DFT results

- Ti3NbAs2 in I4mm, (001) surface, slab: large: r2SCAN meta-GGA adsorption energy of H by r2SCAN -0.01 eV, adsorption energy of OH by r2SCAN -1.491 eV, adsorption energy of H less that of OH by r2SCAN 1.48 eV
- ThPt2Zn4 (301) in P42/mnm, No. 136: r2SCAN meta-GGA surface energy 1.35 J/m2
- CaB2N2H10 in C2, No. 5: r2SCAN+rVV10 bulk modulus 22 GPa
- Ca2RuSi2 in Immm, No. 71: r2SCAN meta-GGA bulk modulus 80 GPa
- InAl3P4 in P-43m, No. 215: r2SCAN meta-GGA calculated band gap 2.05 eV
- Fe3Co2Al3 in R3m, No. 160: r2SCAN meta-GGA magnetic moment 0.00 μB/atom
- Co5Si (102) in Pmmn, No. 59: r2SCAN meta-GGA work function 4.96 eV
- ScNiSn in P-62m, No. 189: r2SCAN+rVV10 calculated band gap 0.00 eV
- In16OsNb15O48 in R3: r2SCAN+rVV10 formation energy -2.25 eV/atom
- HfMo2 (11-21) in P63/mmc, No. 194: r2SCAN meta-GGA surface energy 2.95 J/m2
- Nb2Te3 in C2/m, No. 12, He interstitial: r2SCAN+rVV10 binding energy of one added He atom -0.91 eV, volume that one added He atom takes up 17.1 Å³, change of the cell's net moment with one He atom added 0.00 μB
- BiCd2SbO6 in P21, No. 4: the study of doping limits (r2SCAN, against HSE06's band edges) p-type doping limit above the valence-band top 1.45 eV, n-type doping limit below the conduction-band bottom 0.62 eV
- BaPt in P63/mmc, No. 194: r2SCAN meta-GGA magnetic moment 0.00 μB/atom
- Ca3Cu12NiSn16O48 in Fmm2, No. 42: HSE06 hybrid DFT volume 11.2 Å³/atom
- AgGa31Sb8As24 in R3m: r2SCAN meta-GGA shear modulus 36 GPa, Young's modulus 91 GPa
- Zr5O2N5 in C2/m, No. 12, native N interstitial: r2SCAN meta-GGA binding energy of one added N atom -1.21 eV, volume that one added N atom takes up 3.3 Å³, change of the cell's net moment with one N atom added 0.00 μB
- Ni4Rh3 in I4/mmm, No. 139: r2SCAN meta-GGA shear modulus 116 GPa, Young's modulus 297 GPa
- 4H-SnS2, Rh atom occupying a Sn lattice site: the study of a defect in HSE06 (with r2SCAN+rVV10's lattice and size correction) defect's donor level by HSE06, below the conduction-band bottom 1.41 eV, defect's acceptor level by HSE06, above the valence-band top 0.81 eV, defect's deepest level by HSE06, from the nearer band edge 0.81 eV
- Ca2Nb2O7 in Fd-3m, No. 227: HSE06 hybrid DFT calculated least direct gap 3.05 eV, calculated band gap with spin-orbit coupling 3.04 eV, density 4.45 g/cm³, energy above competing phases 39 meV/atom [experiment: Ca2Nb2O7 (P21): density 4.39 g/cm³; Ca2Nb2O7 (phase not stated): band gap 4.3 eV (powder)]
- Y2Fe3Al in R-3m, No. 166: r2SCAN meta-GGA density 5.89 g/cm³, energy above competing phases 57 meV/atom, cohesive energy 4.43 eV/atom, states at Fermi level 0.68 per eV per atom
- Ag16PbMg7O32 in I-4, No. 82: r2SCAN meta-GGA magnetic moment 0.00 μB/atom
- Mg2AuAl in Cmcm, No. 63: r2SCAN meta-GGA formation energy -0.38 eV/atom
- La3N2 in R-3m, No. 166: r2SCAN meta-GGA calculated band gap 0.00 eV
- NaTlBaO3 in C2/c, No. 15: r2SCAN meta-GGA volume 16.3 Å³/atom